Simulation summary

## rearranged form of bare monoclinic HfO2(001), then modified (O replaced by S: 8.5 per nm²), recoil ejection of Hf from the surface, kick along the outward normal to the Hf atom, which has 2 Hf-O and 4 Hf-S bonds to the surface and lies 1.38 Å below the highest atom, 1.06 nm² cell at 0 K
HSE06 on r2SCAN geometries results
remark: not checked against measurements
frozen-atom removal energy (to take neutral Hf far away with every atom frozen): 18.12 eV

## Si(111) with an on-top H monolayer (one per top Si) in which Br replaces H at an areal density of 0.9 nm⁻², recoil ejection of SiBr from the surface, COM kick to SiBr along the outward normal, 3 Si-Si bonds to slab, group's Si at depth 2.26 Å from topmost atom, A_cell = 1.15 nm², T = 0 K
PBEsol on r2SCAN geometries results
remark: the same calculation in r2SCAN missed its lab check on differences between elements' cohesive energies
frozen-atom removal energy (to take neutral SiBr far away with every atom frozen): 6.15 eV

## surface obtained by adding 14.5 H atoms per nm² to bare Al(111), recoil ejection of AlH from the surface, outward momentum normal to the surface imparted to the entire AlH moiety, attached via 3 Al–H bonds with its Al lying 1.58 Å beneath the topmost atom, 0.83 nm² simulation cell, 0 K
r2SCAN+rVV10 on r2SCAN geometries results
remark: the same calculation in r2SCAN missed its lab check on differences between elements' cohesive energies
frozen-atom removal energy (to take neutral AlH far away with every atom frozen): 5.03 eV